1. RbAg₂YCl₆ [R3̄, No. 148]: DFT (PBEsol) lowest optical phonon at the zone centre (negative if imaginary) 30.73 cm⁻¹, mean electronic relative permittivity 2.958, long-wavelength refractive index (mean over directions) 1.720, birefringence (extraordinary less ordinary index) -0.201
2. ZrTiZn [I4mm, No. 107]: PET-OMat-S (machine-learned potential) lowest optical phonon at the zone centre (negative if imaginary) 154.7 cm⁻¹
3. MnP-type NiSi, uniaxially strained by +1% along [100]: r2SCAN meta-GGA lowest optical phonon at the zone centre (negative if imaginary) 162.1 cm⁻¹
4. LaRu2Si2N [I4/mmm], -1.5% uniaxial strain along [110]: PET-OMat-S (machine-learned potential) lowest optical phonon at the zone centre (negative if imaginary) 74.11 cm⁻¹
5. Al₅P₄As [I4̄, No. 82]: r2SCAN meta-GGA lowest optical phonon at the zone centre (negative if imaginary) 149.0 cm⁻¹, mean lattice thermal conductivity at 300 K 49.14 W/(m K), lattice thermal conductivity across the c axis at 300 K 49.12 W/(m K), lattice thermal conductivity along the c axis at 300 K 49.17 W/(m K), mean lattice thermal conductivity at 300 K with a single isotope of each element 49.14 W/(m K)
6. LuPt₂Si₂ [I4/mmm, No. 139]: HSE06 hybrid DFT lowest optical phonon at the zone centre (negative if imaginary) 52.06 cm⁻¹
7. RbNaBe₂P₂ [P4mm, No. 99]: r2SCAN meta-GGA lowest optical phonon at the zone centre (negative if imaginary) 94.35 cm⁻¹
8. GaAlN₂ [R3m, No. 160]: HSE12s lowest optical phonon at the zone centre (negative if imaginary) 121.7 cm⁻¹
9. Hf₂WAl₃ [R3̄m, No. 166]: HSE06 hybrid DFT lowest optical phonon at the zone centre (negative if imaginary) 106.3 cm⁻¹
10. FeB [P6̄m2, No. 187], (112̄0)-plane biaxial strain: +2.25%, cell clamped out of plane: DFT-LDA lowest optical phonon at the zone centre (negative if imaginary) 547.9 cm⁻¹
11. HfGeO₄ [Pmn2₁, No. 31]: r2SCAN meta-GGA lowest optical phonon at the zone centre (negative if imaginary) -42.69 cm⁻¹, mean electronic relative permittivity 4.684, long-wavelength refractive index (mean over directions) 2.164
12. HfIrAg2 [P4/mmm]: PET-OMAD-S (machine-learned potential) lowest optical phonon at the zone centre (negative if imaginary) 100.3 cm⁻¹
13. BaCaPI [R3m]: DFT (PBEsol) lowest optical phonon at the zone centre (negative if imaginary) 59.26 cm⁻¹, mean lattice thermal conductivity at 300 K 1.679 W/(m K), lattice thermal conductivity across the c axis at 300 K 1.924 W/(m K), lattice thermal conductivity along the c axis at 300 K 1.189 W/(m K), mean lattice thermal conductivity at 300 K with a single isotope of each element 1.683 W/(m K)
14. CsInRuH₆ [P312, No. 149]: DFT (PBEsol) lowest optical phonon at the zone centre (negative if imaginary) 37.15 cm⁻¹, mean electronic relative permittivity 4.747, long-wavelength refractive index (mean over directions) 2.179, birefringence (extraordinary less ordinary index) -0.401
15. Ca₂La₄Mn₂ON [I4/mmm, No. 139]: DFT (PBEsol) lowest optical phonon at the zone centre (negative if imaginary) -42.66 cm⁻¹
16. In₄AsPBi₂ [I4̄, No. 82], (001)-plane biaxial strain: +1.5%, cell clamped out of plane: r2SCAN meta-GGA lowest optical phonon at the zone centre (negative if imaginary) 37.34 cm⁻¹